Computed values

## strontium lead selenide (SrPbSe₂) (No. 123)
PBEsol results
remark: doubtful
enthalpy of mixing ΔH_mix from the Fm-3m end members SrSe and PbSe: 0.478 meV per atom